Computed values

crystal, symmetry, method, remark, highest optical phonon frequency at Γ [1/cm]
NiCu4, C2/m, PET-OMat-S (machine-learned potential), without LO-TO splitting, 254